Calculated properties

thermal ALD of Cu on Cu(111) from [Cu(iPr-amd)]2, then Al(CH3)3, doses: 10 Pa for 2 s then 100 Pa for 10 s, with 5 s purges, iPr-amd: N,N'-diisopropylacetamidinate
functional: a mean-field microkinetic model on rev-vdW-DF2 (worse than guessing on published processes)
remark: this model missed its lab check; the precursor already loosens a ligand as it lands; the model has no sink for the precursor's carbon, so any that stays limits growth; unlimited, CVD-like growth from an endless supply of gas, with solid C favoured
net Cu GPC at 400 °C: 21000 atoms/nm²